First-principles data

Compound & Space group & Theory & Cell volume per atom [Å3/atom] \\
\hline
orthorhombic MoRuSi & Pnma & r²SCAN & 13.9 \\
triclinic K$_{7}$Ba$_{8}$CuNb$_{8}$S$_{32}$ & P1 & HSEsol & 28.4 \\